GGA-PBE gives In$_4$AlP$_3$As$_2$ (R3m) (biaxially strained by -2.4% in the (0001) plane) a V/N of 26 Å3/atom. PBE+U gives NaCdCoF$_6$ (P321) a V/N of 14 Å3/atom. GGA-PBEsol gives CoRh4Al5 (P4/m) (at 20 GPa) a V/N of 12 Å3/atom. PET-OMAD-S (machine-learned potential) gives Cu3Au-type Pt$_3$Ge a V/N of 15 Å3/atom.